First-principles data

Bi<sub>2</sub>BrClO<sub>8</sub>Sb<sub>4</sub> (I4/mmm); r2SCAN meta-GGA; C13: 35.55 GPa; C33: 88.70 GPa; C44: 22.63 GPa; ν (Hill average): 0.286; longitudinal acoustic velocity (polycrystalline average): 4.216 km/s; polycrystalline shear wave velocity: 2.307 km/s
Ga<sub>2</sub>GdLaNi<sub>4</sub> (P-6m2); HSE06 hybrid DFT; N(E) within ~0.2 eV of E<sub>F</sub>: 0.479 states/eV per atom; degree of spin polarisation around E<sub>F</sub>: -0.53 %; max. atomic spin moment m<sub>s</sub>: 7.077 μ_B